DFT results

We ran DFT-PBE on monoclinic GeN₄Si₂ [Pm] (under biaxial strain of +2% in the (001) plane) and found that its a-axis lattice constant is 7.941 Å, its b-axis lattice constant is 3.044 Å, its unit-cell parameter c is 7.770 Å, its ρ is 3.794 g/cm3, its ⟨dNN⟩ is 1.767 Å and its minimum first-shell distance around Si is 1.739 Å.

When TiVO4 [P21/c] (-1% biaxial strain in the (001) plane) is calculated with PET-OMat-S (machine-learned potential), the mean atomic volume is 10.4 Å3/atom.

When Cs2CaSnBr6 [P4/mmm] (at 1 GPa) is calculated with HSE06@PBE, the theoretical band gap is 1.58 eV.

We ran DFT-PBE on tetragonal ClNi₂P [P-4m2] and found that its ΔEf is -0.24 eV atom⁻¹.

When tetragonal CdMg₂Se₄Sn [P4/mmm] is calculated with DFT (r2SCAN) (remark: doubtful: it includes the strain energy of another functional's geometry), the ΔEf is -0.93 eV atom⁻¹.

We ran rev-vdW-DF2 on trigonal Ge₂InScTe₅ [P3m1] (at p = 2 GPa) and found that its volumetric strain is -5.059 %.

When monoclinic Cu₂SSe₃SnZn [Cm] (under biaxial strain of +3% in the (001) plane) is calculated with hybrid DFT (HSE06), the theoretical band gap is 0.55 eV. In experiments on Cu2ZnSn(S0.25Se0.75)4 (alloy, kesterite, I-4), the optical gap is 1.1 eV (film, solar cell absorber, S/(S+Se) ratio by EDS, external quantum efficiency).

We ran DFT-PBE on rhombohedral Al₂O₆PbZr [R32] and found that its hole eff. mass (directional harmonic avg.) is 1.259 m₀.